DFT results

crystal & space group & system & theory & remark & result \\
\hline
Ca2OS & R-3m & - & PET-OMat-S (machine-learned potential) & - & C$_{44}$ 52.20 GPa; Voigt-Reuss-Hill Poisson ratio ν$_{VRH}$ 0.254; polycrystalline longitudinal sound velocity 6.672 km s⁻¹; S-wave velocity of the polycrystalline material 3.833 km s⁻¹; Debye temperature (elastic) 480.0 K \\
rhombohedral Sc$_2$SbSe & R-3m & - & SOGGA & - & calculated energy band gap 0.0 eV \\
Mg2La3Ag & P4/mmm & - & HSE & - & formation energy -0.2 eV/atom \\
hexagonal BaMgCO$_3$F$_2$ & P6$_3$/m & - & SevenNet-0 (machine-learned potential) & without LO-TO splitting & highest Γ-point phonon frequency 1400 cm⁻¹ \\
hexagonal Mg$_2$CoSn & P6$_3$/mmc & -2% uniaxial strain along [11-20] & SevenNet-0 (machine-learned potential) & - & strain energy 1.601 meV atom⁻¹; tension-positive uniaxial stress -1.402 GPa \\
orthorhombic Co$_4$CuAgAl$_2$ & Cmmm & +3% biaxial strain in the (001) plane & r²SCAN & - & lowest optical phonon frequency at Γ (imaginary shown as negative) 81.70 cm⁻¹ \\
Fr2PdH6 & Fm-3m & at 3 GPa & RS-DDH & - & calculated E$_g$^dir 5.394 eV \\
tetragonal DyIrSi$_3$ & I4mm & - & PBEsol+U & - & magnetic moment per atom 1.0 Bohr magnetons per atom \\
tetragonal Ba$_2$Y$_2$Li$_3$Ag & I4mm & - & HSE & - & calculated energy band gap 0.0 eV \\
Ca3Zn3BiSb2H3 & R3 & - & LAK & - & calculated energy band gap 1.2 eV \\
monoclinic Pt$_5$Li & C2/m & - & MACE-MPA-0 (machine-learned potential) & - & formation energy -0.2 eV/atom \\
C15 TaV2 & Fd-3m & - & TPSS & - & mean density of states in a window of roughly ±0.4 eV centred on E$_F$ 1.363 states/eV per atom \\